Within SOGGA, the (110) surface plane of tetragonal W4Mo5 intermetallic (#139) (thickness t = 20.0 Å) is found to have an electron work function of 4.65 eV.